Calculated properties

At the vdW-DF-C09 level, Ba4Al3InSn4H4 in P3m1 (remark: doubtful: it includes the strain energy of another functional's geometry) shows a BaInSnH–BaAlSnH mixing energy (P3m1 endmembers as reference) of 1.245 meV per atom.

At the HSE level, Ba2AlInSn2H2 in Pm shows a BaInSnH–BaAlSnH mixing energy (P3m1 endmembers as reference) of 1.234 meV per atom.